Simulation summary

Q: What does r2SCAN with HSE06 band edges give for O on As's site in CdGa4As4S [R3m] (site 3a at 0 0 0.05) (remark: further charges may be stable)?
A: The transition level (1+/1-) above E$_{v}$ is 0.79 eV and the transition level (1+/1-) below E$_{c}$ is 0.45 eV.

Task: estimate the DFT (r2SCAN) result for a vacancy of Hf next to interstitial H in HfO2 [Pca21] (remark: the host may rearrange around v_Hf–H_i(+1); the host may rearrange around v_Hf–H_i(0)).
Answer: donor level (1+/0) above E$_{v}$ 0.48 eV

Q: What does hybrid DFT (HSE06) give for interstitial hydrogen in β-SrCN$_{2}$ [R-3m, rhombohedral]?
A: The transition level (1+/1-) above E$_{v}$ is 2.70 eV and the transition level (1+/1-) below E$_{c}$ is 1.68 eV.

Task: estimate the hybrid DFT (HSE06) result for a vacancy on the gallium sublattice in ordered In$_{0.5}$Ga$_{0.5}$N [Pmc2$_{1}$, orthorhombic].
Answer: triple donor level (3+/2+) above E$_{v}$ 0.21 eV, triple donor level (3+/2+) below E$_{c}$ 1.38 eV, double donor level (2+/1+) above E$_{v}$ 0.64 eV, double donor level (2+/1+) below E$_{c}$ 0.94 eV, donor level (1+/0) above E$_{v}$ 1.57 eV and donor level (1+/0) below E$_{c}$ 0.01 eV

Q: What does r2SCAN with HSE06 band edges give for Ge on As's site in AgPbAsS3 [P21/c] (remark: further charges may be stable)?
A: The transition level (1+/1-) above E$_{v}$ is 0.58 eV and the transition level (1+/1-) below E$_{c}$ is 1.50 eV.

Task: estimate the DD-RSH-CAM result for Li on Sr's site in Ruddlesden–Popper Sr3Ti2O7 [I4/mmm] (site 4e at 0 0 0.18) (remark: further charges may be stable).
Answer: transition level (2+/1-) above E$_{v}$ 1.79 eV and transition level (2+/1-) below E$_{c}$ 2.88 eV

Task: estimate the hybrid DFT (HSE06) result for interstitial oxygen in ordered Sr$_{0.75}$Ca$_{0.25}$O [Cmmm, orthorhombic].
Answer: transition level (0/2-) above E$_{v}$ 3.08 eV and transition level (0/2-) below E$_{c}$ 1.73 eV

Task: estimate the hybrid DFT (HSE06) result for a europium substitutional on strontium in BaSrMgSi$_{2}$O$_{7}$ [P2$_{1}$, monoclinic].
Answer: donor level (1+/0) above E$_{v}$ 3.20 eV and donor level (1+/0) below E$_{c}$ 3.10 eV

Task: estimate the r2SCAN with HSE06 band edges result for S on F's site in BaTaF7 [Pa-3] (site 24d at 0.05 0.12 0.26) (remark: further charges may be stable).
Answer: transition level (3+/1+) above E$_{v}$ 3.13 eV, transition level (3+/1+) below E$_{c}$ 4.93 eV, donor level (1+/0) above E$_{v}$ 3.73 eV, donor level (1+/0) below E$_{c}$ 4.33 eV, acceptor level (0/1-) above E$_{v}$ 4.86 eV and acceptor level (0/1-) below E$_{c}$ 3.20 eV

Task: estimate the r2SCAN+rVV10 with HSE06 band edges result for a vacancy on the magnesium sublattice in Mg$_{2}$CdZnSe$_{4}$ [I-42m, tetragonal] (remark: further charges may be stable).
Answer: transition level (2+/0) above E$_{v}$ 0.59 eV, transition level (2+/0) below E$_{c}$ 2.13 eV, double acceptor level (1-/2-) above E$_{v}$ 1.55 eV and double acceptor level (1-/2-) below E$_{c}$ 1.17 eV

Q: What does r2SCAN with HSE06 band edges give for interstitial Bi in Bi2Te2O5(TeO3)2 [P21/c] (remark: further charges may be stable)?
A: The transition level (5+/4+) above E$_{v}$ is 0.85 eV, the transition level (5+/4+) below E$_{c}$ is 3.22 eV, the transition level (4+/3+) above E$_{v}$ is 0.95 eV, the transition level (4+/3+) below E$_{c}$ is 3.11 eV, the transition level (3+/1+) above E$_{v}$ is 2.22 eV and the transition level (3+/1+) below E$_{c}$ is 1.85 eV.

Task: estimate the r2SCAN with HSE06 band edges result for C on P's site in hexagonal Li3P [P63/mmc].
Answer: donor level (1+/0) above E$_{v}$ 0.34 eV, donor level (1+/0) below E$_{c}$ 0.96 eV, acceptor level (0/1-) above E$_{v}$ 0.99 eV and acceptor level (0/1-) below E$_{c}$ 0.31 eV

Q: What does DD-RSH-CAM give for Cu vacancy in La3CuSiSe7 [P63] (remark: further charges may be stable)?
A: The donor level (1+/0) above E$_{v}$ is 0.26 eV, the donor level (1+/0) below E$_{c}$ is 2.21 eV, the acceptor level (0/1-) above E$_{v}$ is 0.44 eV and the acceptor level (0/1-) below E$_{c}$ is 2.04 eV.

Task: estimate the hybrid DFT (HSE06) result for Sm on Cd's site in Cd2TeSe [I-42d] (remark: 4f levels left out).
Answer: donor level (1+/0) above E$_{v}$ 1.45 eV and donor level (1+/0) below E$_{c}$ 0.01 eV

Task: estimate the r2SCAN with HSE06 band edges result for a vacancy on the nitrogen sublattice in Mg$_{3}$WN$_{4}$ [Pmn2$_{1}$, orthorhombic] (2a (0, 0.14, 0.6)) (remark: further charges may be stable).
Answer: double donor level (2+/1+) above E$_{v}$ 0.66 eV, double donor level (2+/1+) below E$_{c}$ 4.16 eV, donor level (1+/0) above E$_{v}$ 3.22 eV, donor level (1+/0) below E$_{c}$ 1.60 eV, acceptor level (0/1-) above E$_{v}$ 3.85 eV and acceptor level (0/1-) below E$_{c}$ 0.98 eV

Task: estimate the DFT (r2SCAN) result for the complex formed by a cadmium substitutional on gallium and a vacancy on the phosphorus sublattice in cubic GaP.
Answer: transition level (2+/0) above E$_{v}$ -0.02 eV, acceptor level (0/1-) above E$_{v}$ 1.20 eV and double acceptor level (1-/2-) above E$_{v}$ 1.41 eV

Q: What does r2SCAN+rVV10 with HSE06 band edges give for a chlorine substitutional on sulfur in TiS$_{3}$ [P2$_{1}$/m, monoclinic] (Wyckoff position 2e at (0.74, 0.25, 0.45)) (remark: further charges may be stable)?
A: The donor level (1+/0) above E$_{v}$ is 1.00 eV and the donor level (1+/0) below E$_{c}$ is 0.08 eV.

Task: estimate the r2SCAN with HSE06 band edges result for interstitial fluorine in InF$_{3}$ [R-3c, rhombohedral].
Answer: donor level (1+/0) above E$_{v}$ 1.41 eV, donor level (1+/0) below E$_{c}$ 5.05 eV, acceptor level (0/1-) above E$_{v}$ 2.65 eV and acceptor level (0/1-) below E$_{c}$ 3.80 eV

Task: estimate the hybrid DFT (HSE06) result for the complex formed by a boron substitutional on aluminum and a carbon substitutional on nitrogen in wurtzite AlN [P6$_{3}$mc, hexagonal].
Answer: transition level (2+/0) above E$_{v}$ 1.13 eV, transition level (2+/0) below E$_{c}$ 4.47 eV, acceptor level (0/1-) above E$_{v}$ 2.00 eV and acceptor level (0/1-) below E$_{c}$ 3.60 eV

Q: What does DD-RSH-CAM give for interstitial hydrogen in NaSmSe$_{2}$ [R-3m, rhombohedral] (remark: 4f levels left out)?
A: The transition level (1+/1-) above E$_{v}$ is 1.86 eV and the transition level (1+/1-) below E$_{c}$ is 1.15 eV.

Q: What does r2SCAN with HSE06 band edges give for a lithium substitutional on strontium in SrCa$_{3}$Hf$_{4}$O$_{12}$ [Pm, monoclinic] (remark: further charges may be stable)?
A: The acceptor level (0/1-) above E$_{v}$ is 0.92 eV and the acceptor level (0/1-) below E$_{c}$ is 5.16 eV.

Task: estimate the hybrid DFT (HSE06) result for a lithium substitutional on zinc in La$_{3}$ZnGaSe$_{7}$ [P6$_{3}$, hexagonal].
Answer: acceptor level (0/1-) above E$_{v}$ 0.03 eV and acceptor level (0/1-) below E$_{c}$ 2.42 eV

Q: What does r2SCAN with HSE06 band edges give for a vanadium substitutional on cobalt in YCo$_{3}$O$_{6}$ [C2/m, monoclinic] (4h position, fractional coordinates 0, 0.17, 0.5)?
A: The transition level (1-/3-) above E$_{v}$ is 3.99 eV and the transition level (1-/3-) below E$_{c}$ is 0.18 eV.

Task: estimate the DD-RSH-CAM result for interstitial H in RbBS3 [P21/c].
Answer: transition level (1+/1-) above E$_{v}$ 1.97 eV and transition level (1+/1-) below E$_{c}$ 2.70 eV

Q: What does hybrid DFT (HSE06) give for a gallium substitutional on silicon in hexagonal WSi$_{2}$?
A: The acceptor level (0/1-) above E$_{v}$ is 0.00 eV and the acceptor level (0/1-) below E$_{c}$ is 0.44 eV.

Q: What does hybrid DFT (HSE06) give for interstitial hafnium in La$_{2}$Hf$_{2}$O$_{7}$ pyrochlore?
A: The transition level (4+/3+) above E$_{v}$ is 4.14 eV, the transition level (4+/3+) below E$_{c}$ is 1.84 eV, the triple donor level (3+/2+) above E$_{v}$ is 4.22 eV, the triple donor level (3+/2+) below E$_{c}$ is 1.77 eV, the transition level (2+/2-) above E$_{v}$ is 4.81 eV and the transition level (2+/2-) below E$_{c}$ is 1.17 eV.

Q: What does hybrid DFT (HSE06) give for a vacancy on the antimony sublattice in wurtzite InSb?
A: The donor level (1+/0) above E$_{v}$ is 0.37 eV and the donor level (1+/0) below E$_{c}$ is 0.00 eV.

Q: What does DD-RSH-CAM give for interstitial hydrogen in ordered Cd$_{0.75}$Zn$_{0.25}$Se [P-43m, cubic]?
A: The transition level (1+/1-) above E$_{v}$ is 2.04 eV and the transition level (1+/1-) below E$_{c}$ is 0.18 eV.

Task: estimate the hybrid DFT (HSE06) result for P on S's site in SnS2 [Fd-3m] (remark: further charges may be stable).
Answer: transition level (3+/1-) above E$_{v}$ 1.17 eV and transition level (3+/1-) below E$_{c}$ 0.90 eV

Q: What does hybrid DFT (HSE06) give for a vacancy on the tellurium sublattice in BaGeTeO$_{6}$ [P312, trigonal]?
A: The acceptor level (0/1-) above E$_{v}$ is 2.76 eV, the acceptor level (0/1-) below E$_{c}$ is 2.27 eV, the double acceptor level (1-/2-) above E$_{v}$ is 3.35 eV, the double acceptor level (1-/2-) below E$_{c}$ is 1.68 eV, the transition level (2-/4-) above E$_{v}$ is 4.58 eV and the transition level (2-/4-) below E$_{c}$ is 0.44 eV.

Task: estimate the r2SCAN with HSE06 band edges result for a fluorine-on-antimony antisite in SrMgSbF [P4/nmm, tetragonal].
Answer: double donor level (2+/1+) above E$_{v}$ 0.70 eV, double donor level (2+/1+) below E$_{c}$ 0.98 eV, donor level (1+/0) above E$_{v}$ 0.91 eV and donor level (1+/0) below E$_{c}$ 0.78 eV

Q: What does hybrid DFT (HSE06) give for a magnesium substitutional on lanthanum in La$_{2}$SnS$_{5}$ [Pbam, orthorhombic]?
A: The acceptor level (0/1-) above E$_{v}$ is 0.01 eV and the acceptor level (0/1-) below E$_{c}$ is 0.58 eV.